First-principles data

Calculations on a neutral missing As atom (6-fold site) in As2S3 in No. 12 (30-atom simulation cell, As-rich chemical potentials) with PBE+D3(BJ) yield a defect formation enthalpy ΔH_f of 2.3 eV.
Calculations on a neutral Fe-on-Bi antisite defect in rhombohedral BiFeO3 (relative to the pure elements, supercell of 30 atoms) with PBE yield a defect formation enthalpy ΔH_f of 1.2 eV.
With PBE, we obtain for a neutral O vacancy in wurtzite MgO in P63mc (36-atom cell, Mg-rich) a defect formation enthalpy ΔH_f of 0.8 eV.
With PBEsol, we obtain for a neutral missing Ni atom in CrB-type NiB (24-atom simulation cell, B-rich chemical potentials) a defect formation enthalpy ΔH_f of 1.3 eV.
Calculations on a neutral missing Zn atom (next to 4 S) in Mg3Zn3S5Se in No. 156 (relative to the pure elements, supercell of 36 atoms) with PET-OMat-S (machine-learned potential) yield a defect formation enthalpy ΔH_f of 3.9 eV.
With rev-vdW-DF2, we obtain for a neutral Mo-on-W antisite in WMoSe2Te2 in P-6m2 (24-atom cell, from the pure elements) a defect formation enthalpy ΔH_f of -0.4 eV.
With PBE+D3(BJ), we obtain for a neutral Ga self-interstitial in zinc-blende GaP in No. 216 (32-atom simulation cell, P-rich chemical potentials) (remark: doubtful: it includes the strain energy of another functional's geometry) a defect formation enthalpy ΔH_f of 4.3 eV.
With MACE-MPA-0 (machine-learned potential), we obtain for a neutral missing O atom (site 2 of 4) in ZrTi3O8 (zirconium titanium oxide) in No. 10 (relative to the pure elements, supercell of 48 atoms) a defect formation enthalpy ΔH_f of 3.8 eV.
Calculations on a neutral missing In atom in InScN2 (indium scandium nitride) in No. 156 (relative to the pure elements, supercell of 36 atoms) with PBEsol yield a defect formation enthalpy ΔH_f of 6.7 eV.
With PBEsol, we obtain for the neutral H interstitial in KBr (potassium bromide) in No. 221 (32-atom simulation cell, K-rich chemical potentials) a defect formation enthalpy ΔH_f of 2.4 eV.
Calculations on a neutral Ti vacancy (site 1 of 3) in Ti3MoAl8 in Imm2 (24-atom cell, from the pure elements) with PBEsol yield a defect formation enthalpy ΔH_f of 2.0 eV.
With MACE-MPA-0 (machine-learned potential), we obtain for a neutral missing Sc atom in rock-salt ScS (32-atom simulation cell, S-rich chemical potentials) a defect formation enthalpy ΔH_f of -2.7 eV.
With PBE, we obtain for a neutral missing Pt atom in HfPtSi (hafnium platinum silicide) in No. 216 (relative to the pure elements, supercell of 24 atoms) a defect formation enthalpy ΔH_f of 3.1 eV.
Calculations on a neutral missing W atom in WO3 (tungsten oxide) in No. 113 (32-atom simulation cell, W-rich chemical potentials) with revPBE (remark: doubtful: it includes the strain energy of another functional's geometry) yield a defect formation enthalpy ΔH_f of 12.0 eV.
With PBE, we obtain for a neutral missing S atom (site 1 of 3) in Cd6S3SeTe2 in No. 156 (relative to the pure elements, supercell of 36 atoms) a defect formation enthalpy ΔH_f of 2.4 eV.
Calculations on a neutral missing Al atom (next to 6 Al, 2 Cu, 3 Mo and 1 Ta) in TaMo2Cu2Al6 intermetallic in No. 8 (relative to the pure elements, supercell of 33 atoms) with r2SCAN (remark: doubtful: it includes the strain energy of another functional's geometry) yield a defect formation enthalpy ΔH_f of 2.5 eV.